Within r2SCAN, CuAu-ordered Ga₀.₅Al₀.₅N (space group P-4m2) (at 300 K) is found to have an a-axis κph within one 100 nm crystallite of 55 W m-1 K-1, a lattice contribution to the thermal conductivity along b within one grain of size 100 nm of 55 W m-1 K-1 and a c-axis lattice thermal conductivity of a single 100 nm grain of 29 W m-1 K-1.
Within r2SCAN, orthorhombic CuCoPtS₄ (space group Imma) (at 300 K) is found to have an a-axis κph within one 100 nm crystallite of 8.3 W m-1 K-1, a lattice contribution to the thermal conductivity along b within one grain of size 100 nm of 9.3 W m-1 K-1 and a c-axis lattice thermal conductivity of a single 100 nm grain of 6.8 W m-1 K-1.